Computed values

- Br2 Cl4 Rb2 Ti1 (I4/mmm, no. 139): HSE calculated VBM–CBM gap 3.1 eV
- La1 O4 Ta1 (001) surface (I4₁/a, no. 88), 8.6 Å film: PET-OMAD-S (machine-learned potential) E_surf 0.4 J m⁻²
- S5 Te1 Zn6 (C2, no. 5): Stillinger-Weber (force field) B0 79 GPa
- As1 Te1 Y2 (C2/m, no. 12): WC calculated VBM–CBM gap 0.0 eV
- Hf3 S3 Se7 Ta2 (P3m1, no. 156), arsenic dopant on a sulfur site (As(S)) (site 2 of 3), 1 in 9: r²SCAN+D3(BJ) a 3.612 angstrom, unit-cell parameter c 30.47 angstrom, average distance from the dopant site to its 3 nearest neighbors 2.618 angstrom, volume change per atom -0.320 %
- V10Mn (C2/m), (001) surface, 4.9 Å film: GGA-PBEsol E_surf 3.1 J m⁻²
- Ca1 Cu6 O8 (Fm3̄m, no. 225), neutral vacancy on the copper sublattice (V(Cu)), 30-atom cell, from the pure elements: GGA-PBEsol formation enthalpy 2.5 eV
- CoAg3Zn4 (P4/mmm), (110) surface, 8.0 Å film: GGA-PBEsol D(E) averaged from about 0.2 eV below to about 0.2 eV above EF 0.576 states/eV per atom, maximum local spin moment 1.107 μ_B
- La1 P2 Sc1 (112̄0) surface (R3̄m, no. 166), 11.9 Å film: HSE03 calculated VBM–CBM gap 0.0 eV
- Bi1 Ir1 Sb1 (P1̄, no. 2), neutral antimony-on-bismuth antisite (Sb(Bi)), 36-atom cell, from the pure elements: GGA-PBEsol formation enthalpy -0.4 eV
- In2 Mg1 Rh3 (110) surface (P4/mmm, no. 123), 6.7 Å film: GGA-PBEsol workfunction 4.6 eV
- Co1 Sn1 Tc1 Ti1 (F4̄3m, no. 216): AM05 D(E) averaged from about 0.2 eV below to about 0.2 eV above EF 0.248 states/eV per atom, average vF 2.007 10⁵ m/s
- VIn2AlO6 (R3), neutral O vacancy (site 2 of 2), 40-atom cell, from the pure elements: r²SCAN formation enthalpy 4.6 eV
- johachidolite CaAlB₃O₇, neutral aluminum-on-boron antisite (Al(B)) (site 2 of 2), 48-atom cell: DSH calculated largest energy gap near the Fermi level 9.116 eV, calculated HOMO-LUMO gap 9.116 eV
- Co2 Fe2 Ni1 Pt1 (101̄0) surface (P3̄m1, no. 164), 14.0 Å film: r²SCAN D(E) averaged from about 0.2 eV below to about 0.2 eV above EF 0.543 states/eV per atom, spin polarization near the Fermi level -50.09 %, maximum local spin moment 3.176 μ_B
- Hg1 S2 Se1 Zn2 (112̄0) surface (P3m1, no. 156), 9.9 Å film: DFT-LDA calculated lowest direct band-gap energy E_dir 1.205 eV
- Al2 Sc1 (101̄0) surface (P6₃/mmc, no. 194), 4.6 Å film: DFT-LDA workfunction 3.8 eV
- Hf1 S4 Se4 Sn3 (P1, no. 1), bromine dopant on a sulfur site (Br(S)) (site 1 of 3), 1 in 12: SCAN+rVV10 (remark: doubtful: it includes the strain energy of another functional's geometry) ΔE_sub -0.5 eV
- Mg3TiRh4 (P4/mmm): GGA-PBEsol D(E) averaged from about 0.4 eV below to about 0.4 eV above EF 0.408 states/eV per atom
- Ga2 S1 Se1, neutral sulfur-on-gallium antisite (S(Ga)) (next to 1 Ga, 2 S and 1 Se) in a sheet, 32-atom cell: HISS (remark: doubtful) electron affinity 4.9 eV
- CoNiCuAl3 (P4mm), Fe substituting for Ni, 1 in 4: GGA-PBEsol (remark: doubtful: two programs disagree under PBEsol) total magnetization of the cell 0.368 μ_B, maximum local spin moment 0.623 μ_B
- Y5NiSe4 (I4/m), (110) surface, 12.6 Å film: HSE (remark: doubtful: it includes the strain energy of another functional's geometry) E_surf 0.7 J m⁻²
- TiCrAs (P-62m), (10-10) surface, 11.4 Å film: r²SCAN (remark: doubtful) E_surf 1.6 J m⁻²
- Cd1 Mg1 Te4 Zn2 (112̄0) surface (R3m, no. 160), 6.6 Å film: r²SCAN electron affinity 3.4 eV